Calculated properties

At the r2SCAN level, an O atom (bonded to 2 In and 2 Zn at 1.95 to 2.12 Å) in a-InZnO (In:Zn = 1:3) (defect-free, quenched sample 5) (remark: such values missed their lab check; a learned potential made the glass) shows a quadrupole coupling C_Q of ¹⁷O of -2.47 MHz and a field-gradient asymmetry η of 0.60.
At the HSE06-D3(BJ)//r2SCAN+rVV10 level, the reaction Sb (second layer) + Si (top layer) → Sb (top layer) + Si (second layer) (direct exchange between the top two layers; the two bonded atoms swap places directly, with no adatom or vacancy to help) on clean Si(001)-2×1 (2.36 nm² cell) (remark: not checked against measurements; a bare dimer is flat rather than buckled in some state; its electronic state is in doubt) shows an activation barrier (largest rise from a minimum to a saddle) of 1.02 eV and a reverse barrier (largest rise from a minimum to a saddle) of 2.17 eV.
According to r2SCAN, interstitial oxygen in amorphous indium gallium zinc oxide (In:Ga:Zn = 1:3:6) (at a site where it rests at charge 0 as a peroxide ion, with O bonded to Ga at 1.94 Å, Ga at 1.97 Å, Zn at 2.35 Å, and O bonded to Zn at 2.06 Å, Zn at 2.32 Å, Zn at 2.49 Å) (remark: a learned potential made the glass; not checked against measurements, and a related check on crystals missed; a single hole may be bound too weakly; one site in one model; a lower form of another sort isn't counted; the holes would rather be in the valence band) has an effective correlation energy U of -0.48 eV.
At the r2SCAN on HSE06 geometries level, Ti substituting for Hf next to Lu substituting for Hf in monoclinic HfO2 (charge +2, spin 3/2, about C1 symmetry, nucleus: Lu with 7 O at 2.14 to 2.29 Å, part of the defect, 3.89 Å from the atom with the most spin) (remark: the isotropic part lacks core polarization) shows an isotropic ¹⁷⁵Lu hyperfine coupling a of -9.15 MHz and an axial ¹⁷⁵Lu hyperfine coupling b (A∥ = a + 2b) of 0.11 MHz.
According to r2SCAN, a vacancy on the O sublattice next to Zr substituting for Y in cubic Y2O3 (space group Ia-3, No. 206) (charge -1, on the Y site with 6 O at 2.25 to 2.33 Å) (remark: the ground state's spin is unsure; the vacancy's electrons may be shared out unevenly) has a Bader charge of Y (one atom 4.8 Å from the defect's centre) of 2.10 e, a Bader charge of O (one atom 5.2 Å from the defect's centre) of -1.47 e, a Bader charge of O (one atom 5.5 Å from the defect's centre) of -1.47 e and a Bader charge of O (one atom 6.5 Å from the defect's centre) of -1.47 e.
According to r2SCAN+rVV10 with PBEsol's Born charges and ε∞, rs-MgO (16-f.u. supercell, 6 Mg replaced with Be) (lowest arrangement found, stress-free, space group P1, pseudocubic axes a ≤ b ≤ c, single domain at 0 K and fixed strain) (remark: this method missed its lab check; the rock-salt cell is probably only metastable; the rock-salt cell is far from its ideal form; r2SCAN+rVV10 misses the rise in permittivity seen in real (Be,Mg)O films) has a static permittivity along c of 22.0.
At the HSE06 level, interstitial Na atom in the vicinity of the SiO2/Si3N4 interface (1.6 Å into the amorphous SiO2 from interface 2, bonded to 3 O at charge +1) (remark: one site in one model) shows a net spin moment (charge state +1) of 0.00 μB, a length of the Na atom's shortest bond, to O (charge state +1) of 2.384 Å and an intrinsic atomic orbital (IAO) charge of the Na atom (charge state +1) of 0.87 e.
At the PBEsol + harmonic transition-state theory on rescaled r2SCAN geometries and vibrations level, Br migration by the interstitial mechanism in Ni2Al3 (space group P-3m1) (at rest Br takes a site of Ni and pushes that atom out, in the fastest direction, within the (001) plane) (remark: not checked against measurements; the lowest interstitial has a host atom off its site, which may take a high barrier to reach; one saddle of the network is mostly a move of host atoms, with an assumed prefactor; most of the impurity would be trapped at vacancies, so a measured diffusivity would be lower; reaching this path from the most stable site may cost more) shows a log10 of the diffusivity in m²/s (100 °C) of -16.9, a log10 of the diffusivity in m²/s (400 °C) of -12.6, a log10 of the diffusivity in m²/s (800 °C) of -10.6, an activation energy of diffusion (Arrhenius slope at 400 °C) of 0.71 eV and a log10 of the diffusion prefactor D0 in m²/s (400 °C) of -7.3.
According to rev-vdW-DF2, an ordered monolayer of the phosphonic acid C6H7O3P (R-PO(OH)2 → RPO3H* + ½ H2, R = phenyl) on adsorbate-free Pt(111) surface (3.75 molecules per nm², 1 per cell) has a mean number of bonds to the surface of 2 per molecule and a mean bond length from the molecule's O to the surface's Pt of 2.16 Å.
At the ωB97M-V/C-PCM//B3LYP-D4 level, aqueous-phase scission of the tungsten–oxygen bond in WO2(OH)-OWO2OH (a molecular model for WO3) by HF (6 further explicit waters, etchant at 1 mol/L, a path on which the metal first binds the new group) (remark: this method missed its lab check; the metal has fewer neighbors than in many solids, so may react far more easily than its film; the metal may hold too few waters; ωB97M-V's barriers on metals are below measured ones; forms with a further bridge, which can be much lower, were left out) shows a Gibbs energy barrier at 25 °C (largest rise from the reactants or any minimum reached first) of 72.4 kJ/mol and a log10 of the Eyring rate per bond in s⁻¹ (25 °C, 1 mol/L of etchant) of 0.1.
At the PBE0-D3(BJ)//ωB97X-D3(BJ) level, the Ga(C2H5)3···Cl pre-reaction complex for gas-phase abstraction leading to Ga(C2H4)(C2H5)2 + HCl (doublet) (remark: not checked against measurements) shows an enthalpy at 298 K relative to the separated reactants of -215.3 kJ/mol.
According to r2SCAN, Fe on Ga's site next to S on N's site in wurtzite GaN (space group P63mc) (in its lowest form at each charge) (remark: not checked against measurements) has a lowest principal value of the elastic dipole (positive if it expands the crystal) (charge 0) of 15.2 eV, a middle principal value of the elastic dipole (positive if it expands the crystal) (charge 0) of 16.4 eV and a highest principal value of the elastic dipole (positive if it expands the crystal) (charge 0) of 17.6 eV.